{"compound": "rhombohedral Ge9C(11-20) surface", "space_group": "R3m", "system": "3.9 Å thick layer", "method": "r2SCAN", "surface energy [J/m2]": 0.68}